Task: estimate the B3LYP-D4/C-PCM result for the transition state in the aqueous oxidation of the Ge-H bond of Ge(GeH3)3-H (a cluster model of germanium) by ClO⁻ (3 further explicit waters, etchant at 1 mol/L, one-step oxidation; at this point: Ge-O forms, H-O forms, Ge-H breaks and O-Cl breaks).
Answer: d(Ge–H) for the bond to the leaving group 1.636 Å, magnitude of the imaginary vibrational frequency 623 cm⁻¹, d(Ge–O) of the forming bond 2.982 Å and entering group–reaction centre–leaving group angle 1 deg